When CuNi₄O₅ (space group No. 87) is calculated with r²SCAN, the largest atomic moment is 1.57 μB, the magnetisation is 0.00 T and the lead of parallel spins over the best other order is -109 meV per magnetic atom.
When PdRhF6 (space group R-3) is calculated with r²SCAN, the shear modulus is 26 GPa and the Young's modulus is 68 GPa.
We ran r²SCAN on SmFeN2 (space group P4/mmm) (remark: 4f moments left out) and found that its largest atomic moment is 2.26 μB, its magnetisation is 0.00 T, its size of the spin polarisation at Fermi level is 0.0 % and its lead of parallel spins over the best other order is -183 meV per magnetic atom.
When CsTaS₃ (space group No. 19) is calculated with HSE, the calculated band gap is 1.2 eV.